First-principles data

r²SCAN+rVV10 gives the band of the symmetric C-H stretch of CH3 bonded to O (one mode per cell) at the reacting site after the step N-H* + Hf(MeCp)2Me(OMe) → N-Hf(MeCp)2(OMe)* + CH4 on β-Si3N4(0001) with 6.0 NH2/nm² and 6.0 NH/nm² (1.5 nm² cell) (remark: such values missed their lab check in r2SCAN+rVV10; the product may have lower forms) a harm. freq. of 2950 cm-1, an anharmonic wavenumber estimated from a Morse potential of 2816 cm-1 and a harmonic band position after H → D exchange of 2113 cm-1.
PBEsol predicts that the band of the Al-O stretch of OH bonded to two Al (mixed with the bend of OH bonded to two Al; 2 modes per cell) at the reacting site after the step O-H* + O-MoF5* → (O)2MoF4* + HF (earlier: MoF6 binds at O-H and loses F as HF) on hydroxylated α-Al2O3(0001) slab bearing 15.3 bridging OH per square nanometer of surface (1.4 nm² cell) (remark: such values missed their lab check in r2SCAN+rVV10; the product may have lower forms; less sure, as it couples to atoms that were held) has an intensity-weighted average harmonic wavenumber of 679 cm-1.
r²SCAN+rVV10 predicts that a loss peak (mostly the scissor of NH2 bonded to Si) in the infrared difference spectrum (after less before, reacting groups only, field normal to the surface, 20 cm-1 line width) of the step N-H* + SiMe3(NMe2) → N-SiMe3* + HNMe2 on Si(100)-2×1 saturated with one NH2 and one H per dimer (NH2 groups aligned on one side of the row) (1.2 nm² cell) (remark: the product may have lower forms) has a harm. freq. of 1567 cm-1.
PBEsol gives the band of the bend of NH bonded to three Al (the higher in wavenumber of 2 such; one mode per cell) at the reacting site before the step N-H* + MoO2Cl2 → N-MoO2Cl* + HCl on AlN(10-10), with one NH2 on each top Al and one H on each top N (0.9 nm² cell) a harm. freq. of 1000 cm-1.
PBEsol gives the band of the Si-H stretch of SiH bonded to three Ge (one mode per cell) at the reacting site before the step Si-H* + SiMe3(NMe2) → Si-SiMe3* + HNMe2 on Si0.5Ge0.5(100)-(2×1):H (one H bonded to each dimer atom) (1.2 nm² cell) (remark: one random arrangement of the alloy) a harm. freq. of 2095 cm-1.
r2SCAN gives interstitial fluorine (F_i) in gallium mononitride (charge +1, C1 symmetry, local vibrational mode: the 2nd highest of 2, in a phonon gap) (remark: its lab check passed, but had no case like this) a harm. freq. of 422 cm-1 and a mode wavenumber in the harmonic approximation (one N 1.52 Å from the defect's F labelled as ¹⁵N rather than ¹⁴N) of 416 cm-1.
PBEsol gives the band of the torsion of OH bonded to Si (2 modes per cell) at the reacting site before the step Hf-O-H* + ZrCl4 → Hf-O-ZrCl3* + HCl (earlier: HfCl4 binds at O-H and loses Cl as HCl, then H2O replaces the grafted group's Cl with OH, releasing HCl (three times)) on α-cristobalite SiO2(101) with a single-silanol density of 4.9 nm⁻² (1.6 nm² cell) (remark: such values missed their lab check in r2SCAN+rVV10) an intensity-weighted average harmonic wavenumber of 850 cm-1.
PBEsol predicts that the band of the symmetric C-H stretch of CH2 bonded to C and N (2 modes per cell) at the reacting site after the step O-H* + Hf(NEtMe)4 → O-Hf(NEtMe)3* + HNEtMe on Ge(100)-2×1 saturated with one OH and one H per dimer (OH groups aligned on one side of the row) (1.3 nm² cell) (remark: the product may have lower forms) has an intensity-weighted average harmonic wavenumber of 2847 cm-1.
RPBE at r²SCAN's lattice predicts that the tin–oxygen complex (Sn_In–O_i) in monoclinic indium gallium zinc oxide (P2/m) (Ga and Zn ordered in rows, charge +1, C1 symmetry, local vibrational mode: the only one, mainly a stretch of O-O) (remark: its lab check passed, but had no case like this; the structure may be metastable in r2SCAN) has a harm. freq. of 962 cm-1.
B3LYP-D4/C-PCM with no outer waters predicts that the HS⁻ anion in water (singlet; ligand, in any protonation state: sulfide) has a harmonic wavenumber of 2633 cm-1.
r²SCAN+rVV10 gives the band of the C-H stretch of CH bonded to two C and Ru (the higher in wavenumber of 2 such; 3 modes per cell) at the reacting site after the step aniline → NHPh* + H* (aniline dissociates at a bond to H) on Ru(0001) with no preadsorbed species (1.0 nm² cell) (remark: such values missed their lab check in r2SCAN+rVV10; the product may have lower forms) an intensity-weighted average harmonic wavenumber of 3133 cm-1, an anharmonic wavenumber estimated from a Morse potential of 3002 cm-1 and a harmonic band position after H → D exchange of 2312 cm-1.
RPBE at r²SCAN's lattice predicts that F on O's site next to N on O's site in HfO2 (Pca21) (charge +2, at a 3-fold site of O, C1 symmetry, local vibrational mode: the only one) (remark: its lab check passed, but had no case like this; may lie within the host's longitudinal optical band) has a harm. freq. of 785 cm-1.